First-principles data

[HISS] Cr4AlB6 (Cmmm), In substituting for Al, 1 in 4: DOS near E_F (about ±0.4 eV) = 0.217 states/eV per atom
[DFT-HSE06] ScBiTe3, sheet: calculated width of the largest electronic gap close to E_F = 1.813 eV, calculated ε(lowest unoccupied) − ε(highest occupied) = 1.813 eV
[DFT-HSE06] BaSr3PBr5 (Imm2): ρ = 3.865 g/cm^3, mean nearest-neighbor separation = 3.101 angstrom, a = 4.613 angstrom, lattice parameter b = 8.517 angstrom, c lattice constant = 18.17 angstrom, average distance from Sr to its 6 nearest neighbors = 3.138 angstrom
[DFT-PBEsol] YNi2Zn3 (P6/mmm), neutral Y-on-Ni antisite, 36-atom cell: DOS near E_F (about ±0.4 eV) = 0.557 states/eV per atom
[optB88-vdW] Sr2Rh2GeSi (P4mm): DOS near E_F (about ±0.4 eV) = 0.521 states/eV per atom
[PET-MAD-S 1.6 (machine-learned potential)] Mg4Pd9AuP4 (Cmmm), intermediate defect pair: pair interaction energy (negative = attractive) = -0.016 eV
[r2SCAN+rVV10] Co2PtNi3Al6 (P2/m), (100) surface, 6.1 Å film: highest spin magnetic moment among all atomic sites = 1.248 μB
[DFT-r2SCAN] h-YInO3, Tl_In, site fraction 1/6: a = 6.319 angstrom, c lattice constant = 12.28 angstrom, mean dopant–neighbour distance over the 5 closest atoms = 2.197 angstrom, relative variation of the volume per atom = 1.030 %
[MN15] B-type Sc2O3 (C2/m), Au_Sc (site 2 of 3), site fraction 1/12: calculated width of the largest electronic gap close to E_F = 6.003 eV, calculated ε(lowest unoccupied) − ε(highest occupied) = 6.003 eV [experiment: undoped Sc2O3 (Ia-3): band gap = 5.9 eV (single crystal)]
[DFT-r2SCAN] ilmenite-type NiTiO3, (11-20) slab, 5.0 Å thick (remark: not the ground state): surface energy per unit area = 1.5 J/m^2
[DFT-r2SCAN] Hf3TiMn3Ir (Pmmm) (remark: doubtful): total magnetic moment per atom = 0.2 Bohr magnetons per atom
[DFT-HSE06] Hf3AlN (Cmcm), As substituting for Al, 1 in 6: DOS near E_F (about ±0.4 eV) = 0.365 states/eV per atom
[DFT-PBEsol] MgLaNi2Si2 (C2/m), Zn_Ni, site fraction 1/8: DOS near E_F (about ±0.4 eV) = 0.570 states/eV per atom
[DFT-PBEsol] L12 Ag3In, (111) slab, 9.6 Å thick: surface energy per unit area = 0.8 J/m^2
[DFT-HSE06] L12 TiIr3 (Pm-3m), (311) surface, 3.5 Å film: calculated bandgap energy = 0.0 eV
[vdW-DF3-opt1] TaMo15 (Pm-3m), Va_Mo^0 (site 2 of 4), Ta-rich environment, 32 atoms per supercell (remark: doubtful: it includes the strain energy of another functional's geometry): energy of formation = 3.2 eV
[HSE06+BSE] Sn3TeSe8 (R-3m), sheet, 1L nanosheet: binding energy E_b of the lowest-energy direct exciton = 0.478 eV, first bright exciton energy E_X = 1.230 eV
[vdW-DF-cx] Pd3Ge (Pnma): DOS near E_F (about ±0.4 eV) = 0.304 states/eV per atom
[DFT (LDA)] chalcopyrite CdSnAs2 (I-42d), Li substituting for Cd, 1 in 8: calculated ε(lowest unoccupied) − ε(highest occupied) = 0.000 eV
[DFT-HSE06] Zr3AlS (Cmcm), Pb_Zr (15-fold site), site fraction 1/18: DOS near E_F (about ±0.4 eV) = 0.416 states/eV per atom
[DFT (LDA)] SrReF6 (Fm-3m), (001) surface, 13.0 Å film: total magnetic moment per atom = 0.4 Bohr magnetons per atom
[DD-r2SCANH] Na2ZrF6 (P-31m), O_i^0, 27-atom host supercell: calculated width of the largest electronic gap close to E_F = 10.85 eV, calculated ε(lowest unoccupied) − ε(highest occupied) = 10.85 eV
[DFT-PBEsol] LaIr2O6 (P-31m), Va_O^0, 27-atom host supercell: DOS near E_F (about ±0.4 eV) = 0.729 states/eV per atom, spin polarization ratio near the Fermi energy = -6.19 %, total spin moment per cell = 4.33 μB, highest spin magnetic moment among all atomic sites = 0.444 μB
[DFT-r2SCAN] VCo2Ni (R-3m), (0001) slab, 12.0 Å thick (remark: doubtful): total magnetic moment per atom = 0.3 Bohr magnetons per atom